cubic Sc2O3 (Ia-3), interstitial H, charge -1, C3 symmetry
functional: HSE06 at r2SCAN's lattice
mean distance from H to 3 Sc neighbours (for the defect's H, 80-site cell, one k-point): 2.085 Å